Calculated properties

r2SCAN+rVV10 with HSE06 band edges run on RbHoO2 (0001) on cubic CdS (110) (remark: 4f levels left out) finished: valence offset (film less substrate) = 1.76 eV, conduction offset (film less substrate) = 4.71 eV
r2SCAN+rVV10 with HSE06 band edges run on hexagonal BN (0001) on CdZnTe2 (100) [zincblende (110)] finished: valence offset (film less substrate) = -1.79 eV, conduction offset (film less substrate) = 2.20 eV